Calculated properties

| compound | symmetry | case | theory | remark | result |
|---|---|---|---|---|---|
| NbRu6Al5 | Immm | (001) surface, 12.7 Å film | PBEsol | - | E_vac − E_F 4.77 eV |
| ZrGaSe | P4/nmm | Gaᵢ⁰, 24-site supercell | r2SCAN+SOC | - | density of states N(E) averaged over approximately E_F ± 0.4 eV 0.239 states/eV per atom |
| Rh4CuZnGa2 | P4/mmm | Ag substituting for Cu, 1 in 4 | PBEsol | - | substitution energy E_sub 0.88 eV |
| MgHfAs₂ | - | (112̄0) surface slab, thickness ≈ 8 Å, indices referred to the ordered cell | r2SCAN | - | CBM depth below vacuum 4.19 eV |
| CdNiF₄ | - | (010) surface slab, thickness ≈ 10 Å, indexed as {110} in the underlying tetragonal cell, H substituted for the outermost F | r2SCAN | - | highest spin magnetic moment among all atomic sites 1.754 μ_B |
| beta-niobium subcarbide | - | - | MVS | - | density of states N(E) averaged over approximately E_F ± 0.4 eV 0.446 states/eV per atom |
| indium sulphide(010) surface | Fddd | 8.0 Å slab | r2SCAN | - | CBM depth below vacuum 4.85 eV |
| LaMnRuC₂ | I4̄m2 | V_Mn⁰, 25-site supercell | r2SCAN | - | mean radial shift ⟨Δr⟩ of the defect's first neighbours (negative if inward) 0.320 Å; displacement d_max of the most displaced host atom 0.328 Å |
| ordered Cd₀.₇₅Zn₀.₂₅S | Pm | V_Cd⁰ (site 2 of 6), 32-atom cell, chemical potentials of the pure elements | SevenNet-l3i5+D3(BJ) (machine-learned potential) | - | E_form 3.23 eV |
| copper(II) molybdate-III | - | - | PBEsol | not the ground state | computed band gap E_g 0.00 eV |
| YGaO₃ | R3̄c | - | SCAN+rVV10 | doubtful | hole conductivity effective mass (directional harmonic mean) 1.533 m0 |
| Nb2MoSe2Te4 | P3m1 | Bi substituting for Te (site 3 of 4), 1 in 16 | PET-MAD-S 1.6 (machine-learned potential) | doubtful: it includes the strain energy of another functional's geometry | substitution energy E_sub 0.85 eV |
| NbMo15 | Pm-3m | neutral Mo vacancy (site 4 of 4), 32-atom cell, Nb-rich | PBEsol | - | E_form 3.07 eV |
| Ca3InO | Pm-3m | - | MACE-MPA-0 (machine-learned potential) | - | arithmetic mean of the Voigt and Reuss shear moduli 27.07 GPa; E_VRH 68.72 GPa; single-crystal elastic constant C11 64.85 GPa; single-crystal elastic constant C12 42.09 GPa; single-crystal elastic constant C44 47.73 GPa; Hill-averaged Poisson ratio 0.269 |
| BaBi₂O₆(101̄1) surface | P3̄1m | 3.7 Å slab | r2SCAN | - | surface energy per unit area 0.72 J m⁻² |
| tetragonal SrCuO₂ | - | Er_Sr, on 1 of 8 sublattice sites | HSE06 | - | density of states N(E) averaged over approximately E_F ± 0.4 eV 0.152 states/eV per atom; near-E_F spin polarization -21.26 %; total magnetization of the cell 4.774 μ_B; highest spin magnetic moment among all atomic sites 2.969 μ_B |
| Ta₂Te₂Se | Pm | - | r2SCAN | - | formation enthalpy -0.51 eV per atom |
| ZrIrIn₅ | P4/mmm | Zrᵢ⁰, 28-atom cell, chemical potentials of the pure elements | HSE06 | doubtful: it includes the strain energy of another functional's geometry | E_form 1.30 eV |
| Ca₃Cd₄ | Immm | - | PET-MAD-S 1.6 (machine-learned potential) | - | volume 27.9 Å^3/atom |
| Sr₆SeTe₅(010) surface | C2/m | 6.9 Å slab | HSE12s | - | computed direct gap E_g,dir 1.665 eV |
| Ti₂AlO₅(001) surface | Cmcm | 14.5 Å slab | HSE06 | - | E_vac − E_F 3.28 eV |
| Ta₂Nb₂Pt₅ | Immm | - | PBEsol | - | volume 16.0 Å^3/atom |
| tetragonal double perovskite barium yttrium tantalate(100) surface | - | 8.9 Å slab | PET-OMAD-S+D3(BJ) (machine-learned potential) | - | surface energy per unit area 1.56 J m⁻² |
| Zn₄HgSeTe₄ | Cm | - | HSE06 | - | computed band gap E_g 0.84 eV |
| TaSi2 | P3112 | - | LDA | - | density of states N(E) averaged over approximately E_F ± 0.4 eV 0.300 states/eV per atom |
| BaRuZnP | P4/nmm | - | PET-OMAD-S (machine-learned potential) | - | formation enthalpy -0.61 eV per atom |
| Nb₃WMo₄ | P4/mmm | Bi_W, on 1 of 4 sublattice sites | r2SCAN | - | density of states N(E) averaged over approximately E_F ± 0.4 eV 0.657 states/eV per atom |
| TiRh₅Ga₄ | P4/mmm | - | PET-OMAD-S (machine-learned potential) | - | formation enthalpy -0.75 eV per atom |
| Zr₈C₃N₅ | Cm | V_Zr⁰ (site 3 of 8), 48-atom cell, chemical potentials of the pure elements | HSE06 | doubtful: it includes the strain energy of another functional's geometry | E_form 5.64 eV |
| Ca₄AuSnN₂ | Amm2 | - | HSE06 | - | computed band gap E_g 0.00 eV |
| C14 TaCo₂ | - | Sn_Co (site 2 of 2), on 1 of 24 sublattice sites | HISS | - | density of states N(E) averaged over approximately E_F ± 0.4 eV 0.361 states/eV per atom; near-E_F spin polarization 28.80 %; total magnetization of the cell 49.8 μ_B; highest spin magnetic moment among all atomic sites 2.213 μ_B |
| LaCoC | P21/c | - | PBEsol | - | volume 15.1 Å^3/atom |